Computed values

* cubic Tl7Pu (Fm-3m), (111) surface plane: RPBE (remark: relaxed again to a volume 9% larger than its try's) hydrogen adsorption energy calculated with the RPBE functional 0.25 eV